Q: What does DFT-r2SCAN give for LiAgScAlSe4 (Aem2) (remark: doubtful)?
A: The direction-averaged hole mass m_h (harmonic mean) is 0.799 m0.